DFT-LDA predicts that ScInGaN<sub>3</sub> [C2/m, #12] (remark: doubtful: it includes the strain energy of another functional's geometry) has a configurational energy (Imm2 ordering taken as zero) of -10.17 meV atom⁻¹. GGA-PBEsol gives Ga<sub>3</sub>P<sub>2</sub>As [Cc, #9] a configurational energy (Imm2 ordering taken as zero) of -0.513 meV atom⁻¹. LAK gives HfTiVN3 [C2/c] (remark: doubtful: it includes the strain energy of another functional's geometry) a configurational energy (Imm2 ordering taken as zero) of 5.563 meV atom⁻¹. GGA-PBE predicts that NaLaZr<sub>2</sub>O<sub>6</sub> [Pmma, #51] (Pmma-ordered, unlike-pair fraction 33%) has a configurational energy (Imm2 ordering taken as zero) of -24.27 meV atom⁻¹. r²SCAN predicts that Ga<sub>2</sub>AlN<sub>3</sub> [Cm, #8] (remark: doubtful: it includes the strain energy of another functional's geometry) has a configurational energy (Imm2 ordering taken as zero) of 2.232 meV atom⁻¹. MS2 gives In<sub>2</sub>Ga<sub>2</sub>AlP<sub>5</sub> [F222, #22] (remark: doubtful: it includes the strain energy of another functional's geometry) a configurational energy (Imm2 ordering taken as zero) of -2.583 meV atom⁻¹. GGA-PBEsol predicts that GeSc<sub>2</sub>Se<sub>2</sub>Te<sub>2</sub> [C2, #5] (ordered, space group C2) has a configurational energy (Imm2 ordering taken as zero) of -0.320 meV atom⁻¹. DFT-LDA predicts that BaSrPb<sub>2</sub>O<sub>6</sub> [Pmma, #51] (Pmma-ordered, unlike-pair fraction 33%) has a configurational energy (Imm2 ordering taken as zero) of 3.463 meV atom⁻¹. DFT-LDA gives MgZn<sub>2</sub>S<sub>3</sub> [Cc, #9] a configurational energy (Imm2 ordering taken as zero) of -0.411 meV atom⁻¹. MS2 predicts that TaNbSb2 [P1] (P1 order with 69% unlike pairs) (remark: doubtful: it includes the strain energy of another functional's geometry) has a configurational energy (Imm2 ordering taken as zero) of -0.175 meV atom⁻¹. r2SCAN+rVV10 predicts that Al<sub>3</sub>P<sub>2</sub>As [Cm, #8] (remark: doubtful: it includes the strain energy of another functional's geometry) has a configurational energy (Imm2 ordering taken as zero) of 1.721 meV atom⁻¹. AM05 predicts that In2GaAs3 [Cc] (remark: doubtful: it includes the strain energy of another functional's geometry) has a configurational energy (Imm2 ordering taken as zero) of -2.174 meV atom⁻¹. GGA-PBE gives Al3PAs2 [Cc] (remark: doubtful: it includes the strain energy of another functional's geometry) a configurational energy (Imm2 ordering taken as zero) of -0.479 meV atom⁻¹. PET-MAD-S 1.6+D3(BJ) (machine-learned potential) predicts that Cd<sub>2</sub>ZnTe<sub>3</sub> [Cc, #9] has a configurational energy (Imm2 ordering taken as zero) of -1.631 meV atom⁻¹. LAK predicts that Sc<sub>2</sub>GaAl<sub>2</sub>Sb<sub>5</sub> [Cm, #8] (Cm-ordered, unlike-pair fraction 50%) (remark: doubtful: it includes the strain energy of another functional's geometry) has a configurational energy (Imm2 ordering taken as zero) of 2.395 meV atom⁻¹. LDA (VWN) predicts that Pb<sub>3</sub>S<sub>2</sub>Se [Cmcm, #63] (remark: doubtful: it includes the strain energy of another functional's geometry) has a configurational energy (Imm2 ordering taken as zero) of -1.593 meV atom⁻¹. AM05 gives TiWAl<sub>2</sub>Co<sub>2</sub> [C222<sub>1</sub>, #20] (remark: doubtful: it includes the strain energy of another functional's geometry) a configurational energy (Imm2 ordering taken as zero) of -25.32 meV atom⁻¹. GGA-PBE gives B<sub>3</sub>As<sub>2</sub>Sb [Cm, #8] a configurational energy (Imm2 ordering taken as zero) of 12.65 meV atom⁻¹.